DFT results

CdTl4Sb4Se in R3m was studied in optB88-vdW, where its formation energy equals 0.1 eV per atom.

Within HSE, orthorhombic KCN in Pmmn (+6.75% [001]/[100] shear strain) is found to have a theoretical direct gap Eg,dir of 7.004 eV.

Nb3MoW in Cmcm was studied in HSE, where its formation energy equals -0.1 eV per atom.

Within PET-OMAD-S (machine-learned potential), TaNbPd3 in Cmcm is found to have a cell volume per atom of 16 Å3/atom.

MnCoNi4 in Pmm2 was studied in optB88-vdW, where its density of states N(E) averaged over approximately EF ± 0.4 eV equals 1.406 states/eV per atom, its spin polarization around the Fermi energy equals -29.36 % and its largest on-site spin moment equals 2.952 Bohr magnetons.

Within r2SCAN+D3(BJ), SrCu2Sn2 in C2/m (-1% uniaxial strain along [001]) is found to have a theoretical Eg of 0.0 eV.

Within r2SCAN+SOC, Ta3MoAl2C2 in P3m1 is found to have a cell volume per atom of 14 Å3/atom.

Within GGA-PBEsol, Ca3Cd2Al in P4/mmm (constrained to the Ca3Mg2Al lattice) is found to have a density of states N(E) averaged over approximately EF ± 0.2 eV of 0.596 states/eV per atom, an unscreened plasma energy averaged over polarisation directions of 5.434 eV, an unscreened plasma energy in the basal plane of 5.374 eV, a c-axis Drude plasma frequency of 5.554 eV, a (ρλ)_avg over directions of 12.77 10⁻¹⁶ Ω m² and a resistivity–mean free path product in the basal plane of 12.79 10⁻¹⁶ Ω m².

GdSnO in C2/m was studied in TM, where its magnetic moment equals 0.0 μB/atom.

Within OFR2, HfZr2Ru3 in P4/mmm (-4.5% axial strain in the [001] direction) is found to have a density of states N(E) averaged over approximately EF ± 0.2 eV of 0.315 states/eV per atom, a ΔE vs. the undeformed cell of 38.10 meV per atom and a uniaxial stress σ (positive in tension) of -15.99 GPa.

HgMg4Se4Te in Imm2 was studied in PET-OMAD-S (machine-learned potential), where its lowest zone-centre optic mode frequency (negative when imaginary) equals 23.01 cm⁻¹.

YScSe2 in R-3m was studied in PET-MAD-S 1.6 (machine-learned potential), where its elastic modulus C44 equals 63.34 GPa, its Hill-averaged Poisson ratio equals 0.295, its isotropic aggregate VP equals 4.837 km s⁻¹, its vt (polycrystal) equals 2.609 km s⁻¹ and its Debye temperature from elastic constants equals 309.3 K.